formula & system & functional & remark & result \\
\hline
rearranged OH-terminated amorphous Al$_{2}$O$_{3}$ with 0.9 OH/nm² replaced by Cl & in-plane supercell area: 1.11 nm2 & r2SCAN+rVV10 & one patch of a glass that a learned potential made & number of back bonds broken in the simulation cell 0.0 \\
tetragonal P42/nmc HfO$_{2}$ with Lu and Nb substituting 3.12% and 3.12% of the cations, respectively & stress-free, Hf$_{30}$LuNbO$_{64}$ SQS supercell, one configuration & r2SCAN+rVV10 & this method missed its lab check & ΔE relative to the polar Pca2_1 phase 71.4 meV per formula unit \\
conversion of adsorbed CH$_{3}$CH and adsorbed oxygen into adsorbed CH$_{2}$CH and adsorbed OH on Ni(111) & - & harmonic transition-state theory on r2SCAN+rVV10//rev-vdW-DF2 & the same calculation in rev-vdW-DF2 missed its lab check on barriers & log₁₀(k$_{1}$/s⁻¹), forward step, per site with θ = 1 for each adsorbed reactant, T = 200 °C 2.0; log₁₀(k$_{1}$/s⁻¹), forward step, per site with θ = 1 for each adsorbed reactant, T = 300 °C 3.9; log₁₀(k$_{1}$/s⁻¹), forward step, per site with θ = 1 for each adsorbed reactant, T = 400 °C 5.2; log10 k$_{b}$ (s⁻¹ per site, unit coverages) at 300 °C 3.0 \\
H$_{2}$O$_{2}$ on Si(100)(2×1) with a single NH$_{2}$ and a single H on each dimer, the NH$_{2}$ groups aligned on one side of the row & non-dissociative adsorption, θ = 0.85 nm⁻² & HSE06-D3//r2SCAN+rVV10 & not checked against measurements; at best metastable, as a reacted form is lower in r2SCAN+rVV10 & adsorption energy (negative if bound) -0.60 eV \\
tetragonal SrTiO$_{3}$ & Cu$_\text{Ti}$, charge -2, spin 1/2, about C1 symmetry, nucleus: Cu with 6 O at 1.98 to 2.11 Å, part of the defect and with the most spin & HSE & transition-metal guests' couplings missed their lab check; some of the distortion may be the host's own; the orbital term is left out, and may be large & anisotropic part (A∥ − A$_{iso}$)/2 of the ⁶³Cu hyperfine interaction 298 MHz \\
zinc blende GaN with Lu on 50% of the cation sites & stress-free, one quasi-random Ga24Lu24N48 cell & r²SCAN & not checked against measurements & a-axis lattice parameter 4.803 Å \\
amorphous In-Ga-Zn oxide (In:Ga:Zn = 1:3:6) & Zn atom (bonded to 4 O; 3.84 Å from the defect) at an O vacancy holding two H (charge 0; as two H on metals; the missing O was bonded to 1 Ga and 3 Zn; nearest metals Ga at 1.9 Å, Zn at 2.0 Å, Zn at 2.0 Å, Zn at 2.3 Å and Ga at 3.4 Å) & r²SCAN & such values missed their lab check; a learned potential made the glass; the sign means little, as η is near 1 & electric quadrupole interaction constant C_Q(⁶⁷Zn) 21.7 MHz; asymmetry parameter of the nuclear quadrupole interaction 0.96 \\
rhombohedral YOF & Si$_\text{i}$ & DD-RSH-CAM & this charge state isn't settled & r$_{min}$(Si–O), charge state q = +2 1.68 Å; r$_{min}$(Si–O), charge state q = -2 1.75 Å; r$_{min}$(Si–O), charge state q = -3 1.75 Å \\
polar orthorhombic (Pca21) HfO2 with Al on 12.5% of the cation sites and compensating vacancies on 3.12% of the O sites, with the dopants filling adjacent cation planes in turn, normal to the polar phase's c axis & stress-free, Hf28Al4O62 cell & HSE & not checked against measurements & theoretical electronic band gap (counting any defect levels) 5.60 eV \\
antiparallel-stacked HfSe$_{2}$ bilayer in the AbC AcB configuration & compressive normal stress of 8 GPa across the layers, letters run bottom to top, capital letters denote anions & rev-vdW-DF2 & not checked against measurements & theoretical electronic band gap 0.45 eV \\
amorphous In-Ga-Zn oxide (In:Ga:Zn = 2:2:1) & In atom (bonded to 6 O; to 5 O without the defect; 2.89 Å from the defect) at interstitial H (charge -1; as a hydroxyl; nearest metals Zn at 2.3 Å, Ga at 2.4 Å, Ga at 2.4 Å, In at 2.8 Å and In at 2.9 Å) & r²SCAN & such values missed their lab check, which had only other elements; a learned potential made the glass; it may ionize in a larger cell; metals trap two of the electrons, and in HSE06 such forms are almost never as stable as charge +1 & nuclear quadrupole interaction constant C_Q(¹¹⁵In) -204 MHz; asymmetry parameter of the nuclear quadrupole interaction 0.49 \\
gaseous AlMe2(CF3) & name: dimethyl(trifluoromethyl)aluminium & r2SCAN-D4//ωB97X-D3(BJ) & not checked against measurements & adiabatic electron affinity EA_ad 0.79 eV; negative-ion vertical detachment energy 1.63 eV \\